Simulation summary

With r²SCAN, we obtain for BaVF6 (space group R-3) a magnetic moment of 0.1 μB per atom.
With r2SCAN+D3(BJ), we obtain for HfNb2Se6 (space group C2/m) a volume of 23 Å³ per atom.
Calculations on a neutral N vacancy (site 2 of 2) in NaAgN2O4 (space group Fdd2) (32-atom cell) with mBEEF yield a calculated widest gap near the Fermi level of 0.992 eV and a calculated gap between filled and empty levels of 0.992 eV.
Calculations on Y4Au3Zn (space group P4/mmm) with HSE06 yield a density of states within about 0.2 eV of the Fermi level of 0.479 states/eV per atom.
Calculations on the (001) surface of GaNbO4 (space group P2/c) (9.9 Å film) with HSE06 yield a calculated smallest direct gap of 4.237 eV.
With LDA, we obtain for a (110)-oriented film of Sr4Ca3 (~10 Å thick ({110} of the parent cubic lattice), outermost Ca replaced by Ba) a calculated band gap of 0.0 eV.
With LDA, we obtain for neutral phosphorus on the bromine site (P_Br) in Zn2PBr (space group I-42d) (32 atoms per supercell) (remark: doubtful: the moment doesn't fit the electron count, so bands are partly filled on this k-mesh) a net spin moment of the cell of 0.663 μB and a largest spin moment on one atom of 0.077 μB.
With GGA-PBEsol, we obtain for Ba substituting for Rb in Rb2NaHgF6 (space group I4/m) (1 in 6) a density of states within about 0.4 eV of the Fermi level of 0.466 states/eV per atom.